{"compound": "Sr4B2O8", "space_group": "P-1, No. 2", "method": "DFT (r2SCAN)", "elastic stiffness constant C45 [GPa]": -1.1, "elastic stiffness constant C46 [GPa]": 1.7, "elastic stiffness constant C56 [GPa]": -0.4}
{"compound": "Er2(C2O4)(HPO3)2·4H2O", "space_group": "P-1, No. 2", "method": "DFT (r2SCAN)", "Vzz(C) [×10²¹ V/m²]": 3.90, "C quadrupolar asymmetry parameter ηQ": 0.33, "Vzz(P) [×10²¹ V/m²]": 2.49, "P quadrupolar asymmetry parameter ηQ": 0.92}